First-principles data

Task: estimate the HSE06+D3(BJ) result for a Se vacancy with added F near the interface of h-BN on monolayer WSe2 (interface 1, 1.6 Å deep in the monolayer WSe2) (remark: one site in one model; includes a wider rearrangement of the stack; this method missed its lab check).
Answer: defect level (+1/0) above the valence band edge of monolayer WSe2 0.76 eV and defect level (0/-1) above the valence band edge of monolayer WSe2 1.58 eV

Q: What does HSE06+D3(BJ) give for a Se vacancy with added O near the interface of amorphous Al2O3 on monolayer WSe2 (1.6 Å into the monolayer WSe2 from interface 1) (remark: one site in one model; one charge is only metastable; includes a wider rearrangement of the stack; this method missed its lab check)?
A: The defect level (0/-1) above the valence band edge of monolayer WSe2 is 1.88 eV.

Task: estimate the r2SCAN+rVV10 result for the H interstitial near the amorphous HfO2/monolayer WSe2 interface (0.4 Å inside 1L WSe2 from interface #2, 1 O neighbours at charge +1, 2 Hf neighbours at charge -1) (remark: one site in one model; one charge is only metastable; the same calculation in HSE06 missed its lab check).
Answer: defect level (+1/0) above the valence band edge of monolayer WSe2 3.12 eV